{"compound": "ruthenium metal", "space_group": "P63/mmc, hexagonal", "system": "(0001) cleavage through a layer of substitutional Ga on Ru sites, Γ_Ga = 3.95 nm⁻² (1 per 4 primitive 2D cells), cell charge q = 0, cut between atomic planes spaced by 2.13 Å, post-cleavage state with Ga on the geometry-optimized surface", "method": "r²SCAN", "remark": "r2SCAN probably overstates the clean faces' magnetism", "net Bader charge of gallium [e]": 0.28, "nearest Ga–Ru separation [Å]": 2.716, "z(Ga) − z(topmost host atom) [Å]": 0.25}
{"compound": "amorphous SiO2 with a monoclinic HfO2(001) overlayer", "system": "Si atom (bonded to 4 O at 1.58 to 1.73 Å; 2.6 Å from the defect's centre; 0.7 Å into the amorphous SiO2 from the interface) at an O vacancy (charge +2; 1.9 Å into the amorphous SiO2 from the interface) in a stack", "method": "HSE06 ΔSCF", "remark": "atoms' shifts narrowly missed their lab check; one small model of the interface; includes a wider rearrangement of the stack; the frozen core made Si's shifts 12% too large in test molecules; not converged with the cell's size", "Si 2p BE shift vs. the same atom without the defect [eV]": 0.68}
{"compound": "one S atom on free-standing monolayer 1H-MoS2 with two S vacancies, one in each face and as close as they can be", "system": "permeation TS", "method": "HSE06-D3(BJ) on r2SCAN+rVV10 geometries", "remark": "bonds of the sheet break open; changing places with one of the sheet's atoms may be far easier", "total spin moment Ms [μ_B]": 2, "calculated E_LUMO − E_HOMO at Γ (79 sheet atoms per periodic cell) [eV]": 1.52}
{"compound": "loss of H⁺ from the neutral complex [TaO(C2H4NO2)2(OH)(H2O)] to give [TaO(C2H4NO2)2(OH)2]⁻ in water", "system": "ligand, in any protonation state: glycinate", "method": "PBE0-D3(BJ)/SMD//B3LYP-D4 with no outer waters and a literature proton hydration energy", "remark": "the same calculation in ωB97M-V/SMD missed its lab check; the method's mean absolute error on like measurements is 4.1 log units", "pKa value at 25 °C": 10.0}
{"compound": "NiSi", "space_group": "Pnma", "system": "Pt migration by the vacancy mechanism, starting from Pt on Si's site and a vacancy of Si, whose lowest pair has Pt moved to Ni's site, axes b < a < c", "method": "optB86b-vdW on r2SCAN geometries", "remark": "not checked against measurements; may not be converged with the cell's size; the host rearranges differently round the pair and the lone vacancy", "Eb(solute–vacancy), with Eb > 0 for attraction [eV]": 0.34}
{"compound": "bixbyite In2O3", "space_group": "Ia-3", "system": "Si on In's site next to Zn on In's site, charge 0, on the In site with 6 O at 2.13 to 2.23 Å", "method": "r²SCAN", "net Bader charge of one oxygen atom located 1.1 Å from the centre of the defect [e]": -1.51, "net Bader charge of one oxygen atom located 2.4 Å from the centre of the defect [e]": -1.28, "net Bader charge of one oxygen atom located 2.5 Å from the centre of the defect [e]": -1.49, "net Bader charge of one oxygen atom located 2.6 Å from the centre of the defect [e]": -1.49, "average Bader charge of 2 O atoms 2.7 Å from the defect center [e]": -1.27, "net Bader charge of one oxygen atom located 3.2 Å from the centre of the defect [e]": -1.27}
{"compound": "the aqueous conversion of [RuO2(C2O4)(H2O)] (trigonal bipyramidal, triplet, ligand bound by 2 carboxyl O) to [RuO(C2O4)(OH)2] (trigonal bipyramidal, singlet, ligand bound by 2 carboxyl O)", "system": "balanced by liquid water; ligand, in any protonation state: oxalate", "method": "ωB97M-V/SMD//B3LYP-D4 with 12 explicit outer waters and a learned potential's vibrations", "remark": "not checked against measurements; unsure by about 10 kJ/mol", "standard ΔG at 25 °C [kJ/mol]": 31.0}
{"compound": "InGaZnO4 in a low-density amorphous state at 5.53 g/cm³", "system": "O atom (bonded to 3 In and 1 Ga; 3.61 Å from the defect) at an O vacancy with one H 2.5 Å away (charge -1; as H on metal; the missing O was bonded to 4 In; the metals nearest to the vacant site are In at 1.9 Å, In at 2.0 Å, In at 2.5 Å, In at 2.7 Å and Ga at 3.6 Å)", "method": "HSE06 on r2SCAN geometries", "remark": "such values missed their lab check; a learned potential made the glass; metals trap two of the electrons, and in HSE06 such forms are almost never as stable as charge +1; includes a lasting rearrangement of the glass", "C_Q(¹⁷O) [MHz]": 3.06}
{"compound": "wurtzite GaN", "space_group": "P63mc", "system": "Al on Ga's site next to Mg on Ga's site, charge 0, spin 1/2, about C1 symmetry, nucleus: Ga with 4 N at 1.91 to 1.96 Å, 1.91 Å from the atom with the most spin, the lower in isotropic coupling's size of 2 such", "method": "r2SCAN on HSE06 geometries", "remark": "may not be the lowest state of this charge; not fully relaxed; the cell is far too small for this state", "CQ(⁶⁹Ga) [MHz]": -11.9, "∫(ρ↑ − ρ↓) dV over the atom's Voronoi cell [electrons]": -0.001}
{"compound": "adsorbed SiCl3N(C(CH3)(NCH3))(CH3) on the Co/Si-terminated (110) surface of CoSi2", "method": "detailed balance with unit sticking on r2SCAN+rVV10//rev-vdW-DF2", "remark": "the same calculation in rev-vdW-DF2 missed its lab check on binding energies; a lower, chelated state may have been missed", "log10 of the desorption rate constant in s⁻¹ at 200 °C": 10.3, "log10 of the desorption rate constant in s⁻¹ at 300 °C": 11.8, "log10 of the desorption rate constant in s⁻¹ at 400 °C": 12.8}
{"compound": "WSi2", "space_group": "I4/mmm", "system": "interstitial Sb", "method": "r²SCAN", "remark": "not checked against measurements; may not be converged with the cell's size; it pushes an atom of Si off its site", "solution energy of Sb relative to bulk Sb [eV]": 9.02}
{"compound": "CO on an AlN(0001) slab with 75% as many F as top Al atoms", "system": "adsorbed without dissociation, 1.00/nm²", "method": "ωB97M-V//r2SCAN+rVV10", "remark": "not checked against measurements; the slab has an unscreened polarization field; a bond of the surface opens", "binding energy to the surface (negative if bound) [eV]": -0.95}
{"compound": "baddeleyite-type hafnium dioxide", "system": "Ba_Hf–Sn_Hf, most stable configuration of each charge state", "method": "r²SCAN", "remark": "the supercell may bias an open shell's anisotropy; not checked against measurements", "minimum principal component of the elastic dipole tensor, charge state -1, Fermi level at the valence band maximum (positive for expansion) [eV]": 18.2, "middle of the three eigenvalues of the elastic dipole P, charge state q = -1, Fermi level pinned at the VBM, P > 0 for expansion [eV]": 24.6, "P1 in the -1 charge state for EF = Ev (elastic dipole principal values ordered P1 ≥ P2 ≥ P3, positive for dilatation of the crystal) [eV]": 37.5}
{"compound": "amorphous ternary oxide containing indium and gallium in a mole ratio of 1 to 5", "system": "O atom (bonded to 3 Ga at 1.86 to 1.94 Å), quenched, defect-free, sample ID 3", "method": "LAK on r2SCAN geometries", "remark": "such values missed their lab check; a learned potential made the glass", "C_Q(¹⁷O) [MHz]": 4.69}
{"compound": "the aqueous conversion of [La(C2H5O7P2)(H2O)5] (dodecahedral, singlet, ligand bound by 3 phosphoryl O, protonated at alcohol O and phosphoryl O) to [La(C2H5O7P2)(H2O)6] (square antiprismatic, singlet, ligand bound by 2 phosphoryl O, protonated at alcohol O and phosphoryl O)", "system": "balanced by liquid water; ligand, in any protonation state: 1-hydroxyethane-1,1-diphosphonate", "method": "ωB97M-V/SMD//B3LYP-D4 with 12 explicit outer waters and a learned potential's vibrations", "remark": "not checked against measurements; unsure by about 10 kJ/mol", "standard ΔG at 25 °C [kJ/mol]": 1.0}
{"compound": "molybdenum", "space_group": "Im-3m, cubic", "system": "(100) cleavage through a layer of substitutional Ti on Mo sites, Ti areal density 2.52 nm⁻², i.e. 1 per 4 in-plane primitive cells, uncharged cell, interlayer spacing 1.58 Å at the cut", "method": "PBEsol on rescaled r2SCAN geometries", "remark": "not checked against measurements; may be of another magnetic state", "change in work of separation per Ti solute atom vs. the undoped crystal, without surface relaxation [eV]": -0.32, "rigid-block cohesive strength estimated at the separation of maximum traction in r2SCAN [GPa]": 42.3, "estimated change in peak cohesive stress (σ_max − σ_max,pure)/σ_max,pure at the r2SCAN peak-traction opening [%]": 0.2}